When Ir-for-Pd substitution in amorphous Pd78Cu6Si16 (averaged over the different sites) is calculated with PBEsol on r²SCAN geometries (remark: not checked against measurements; a learned potential made the glass; sites were chosen for an easy hop of the host's atom), the E_bind to an adjacent Pd vacancy (> 0 for attraction) is -0.05 eV and the hopping barrier to a neighbouring vacant Pd site is 0.52 eV.

We ran RPBE on r²SCAN geometries on W-for-Pd substitution in amorphous Pd80Si20 (averaged over the different sites) (remark: not checked against measurements; a learned potential made the glass; only 2 sites gave a value; sites were chosen for an easy hop of the host's atom) and found that its E_bind to an adjacent Pd vacancy (> 0 for attraction) is -0.30 eV.

We ran RPBE on r²SCAN geometries on Ir-for-Pd substitution in amorphous Pd80Si20 (averaged over the different sites) (remark: not checked against measurements; a learned potential made the glass; some hops don't start from their lowest state; some hops differ from the host atom's; sites were chosen for an easy hop of the host's atom) and found that its E_bind to an adjacent Pd vacancy (> 0 for attraction) is -0.13 eV.